Simulation summary

Within r2SCAN on r2SCAN+rVV10 geometries, one Cl2 molecule in FSG dielectric (SiOF) with [F] = 7 at.% (Si36F8O68) (diffusion bottleneck of a single cell, in an Si11O11 ring, centered 2.14 Å from the closest atom of the guest-free glass, closest contact d(Cl–O) = 2.73 Å) (remark: not checked against measurements; the glass is a bond-switching model) is found to have an Ea for permeation (highest transition state on the easiest route through the glass vs. the free gas) of 1.84 eV and a diffusion energy barrier ΔE_diff (top of the easiest pathway through the glass, with the lowest-energy site as zero) of 1.97 eV.